DFT results

| crystal | symmetry | theory | calculated excess of the optical onset over the energy gap [eV] | direct absorption edge (α = 10 μm⁻¹) [eV] | linear absorption coefficient (direct transitions, 589 nm) [per μm] | ideal solar cell efficiency η (thickness L = 0.5 μm, direct absorption) [%] |
|---|---|---|---|---|---|---|
| K2NaGaAs2 | Ibam | r2SCAN+rVV10 shifted to the HSE06 gap | 0.15 | 2.25 | 3.8 | 24.8 |